DFT results

Compound & Symmetry & System & Functional & Electron work function [eV] \\
\hline
(010) monoclinic Pd$_{5}$Se surface & C2/m & 4.3 Å film & LDA & 5.2 \\